{"formula": "Tl₄Pa₃NbO₁₂", "sg": "Im-3m", "xc": "r2SCAN", "effective mass of electrons [m_0]": 2.90}
{"formula": "Y₄Co₃In₁₆", "sg": "P4/mmm", "xc": "r2SCAN", "Y 4d PDOS at EF (states/eV/Y atom)": 0.29, "Co 3d PDOS at EF (states/eV/Co atom)": 0.52, "In 5s PDOS at EF (states/eV/In atom)": 0.026, "In 5p PDOS at EF (states/eV/In atom)": 0.13}
{"formula": "ordered BaZnGe₀.₅Si₀.₅", "sg": "P-6m2", "xc": "r2SCAN", "magnitude of the Ge quadrupole coupling constant [MHz]": 16.7, "position of the highest-frequency peak in the germanium NQR spectrum [MHz]": 2.79, "Vzz(Si) [×10²¹ V/m²]": -1.38, "asymmetry parameter of the electric field gradient at Si": 0.00}
{"formula": "Ta₃V₈Mo", "sg": "P3m1", "xc": "r2SCAN", "tantalum 5d occupation number per atom": 4.0, "centroid of the occupied Ta 5d PDOS (EF = 0) [eV]": -1.68, "vanadium 3d occupation number per atom": 4.0, "centroid of the occupied V 3d PDOS (EF = 0) [eV]": -1.43, "molybdenum 4d occupation number per atom": 5.3, "centroid of the occupied Mo 4d PDOS (EF = 0) [eV]": -1.88}
{"formula": "CaAu2Sn", "sg": "Fm-3m", "xc": "r2SCAN", "⟨V_Bader⟩(Ca) [Å3]": 12.6, "⟨V_Bader⟩(Au) [Å3]": 25.8, "⟨V_Bader⟩(Sn) [Å3]": 22.2}
{"formula": "Fe₅B₃", "sg": "I4/mcm", "xc": "r2SCAN", "Fe 3d PDOS at EF (states/eV/Fe atom)": 0.56, "B 2p PDOS at EF (states/eV/B atom)": 0.21}
{"formula": "YPu₂F₈", "sg": "C2/m", "xc": "r²SCAN+U", "magnitude of the Pu spin magnetic moment with spin-orbit coupling [μ_B]": 4.63, "net spin magnetic moment including spin–orbit interaction [μB per formula unit]": 10.73}
{"formula": "AgSc(SO₄)₂", "sg": "C2/m", "xc": "r2SCAN", "ΔE(VB1–VB2) [eV]": 0.46}
{"formula": "GdPuMn₂As₂O₂", "sg": "P4mm", "xc": "r2SCAN", "volume [A^3/atom]": 17.7}
{"formula": "MgRh3O6", "sg": "P2/m", "xc": "r2SCAN", "⟨V_Bader⟩(Mg) [Å3]": 5.3, "⟨V_Bader⟩(Rh) [Å3]": 12.4, "⟨V_Bader⟩(O) [Å3]": 11.1}
{"formula": "Ni2Cu3In", "sg": "P6/mmm", "xc": "r2SCAN", "optical dielectric constant (real part, 633 nm)": -3.6, "imaginary relative permittivity (2nk) at 633 nm": 14}
{"formula": "Mg₁₃Ag₂", "sg": "P-1", "xc": "r2SCAN", "⟨V_Bader⟩(Mg) [Å3]": 17.4, "⟨V_Bader⟩(Ag) [Å3]": 46.3}
{"formula": "Zr₂Ni₂Ge", "sg": "P4/mbm", "xc": "r2SCAN", "reflectance at 450 nm [%]": 54, "reflectance at 550 nm [%]": 55, "reflectance at 633 nm [%]": 54, "reflectance at 650 nm [%]": 55}
{"formula": "SrMgAg2Al2", "sg": "P-3m1", "xc": "r2SCAN", "magnitude of the Al quadrupole coupling constant [MHz]": 5.90, "position of the highest-frequency peak in the aluminum NQR spectrum [MHz]": 1.77}
{"formula": "AcAuZn", "sg": "P63/mmc", "xc": "r2SCAN", "⟨V_Bader⟩(Ac) [Å3]": 26.1, "⟨V_Bader⟩(Au) [Å3]": 30.5, "⟨V_Bader⟩(Zn) [Å3]": 19.7}
{"formula": "ZnBr₂·2H₂O", "sg": "Immm", "xc": "r²SCAN+rVV10", "calculated density [g/cm3]": 3.20}